Calculations on AlGaIn2N4 in No. 8 (+1% uniaxial strain along [100]) with PBE yield an E_strain of 0.792 meV per atom and a stress along the uniaxial loading direction (positive for tension) of 1.968 GPa.
With PBE, we obtain for LuScTa2O8 in P2 (+2.25% uniaxial strain along [001]) an E_strain of 3.742 meV per atom and a stress along the uniaxial loading direction (positive for tension) of 4.529 GPa.